[GFN1-xTB (tight binding)] orthorhombic AlB7N8 (Cmm2), uniaxial [001] strain of -3%, laterally clamped (remark: doubtful): harmonic mean of the directional hole effective masses = 0.989 mₑ
[PBEsol] tetragonal Ba2BiVO6 (I4/m): harmonic mean of the directional hole effective masses = 0.309 mₑ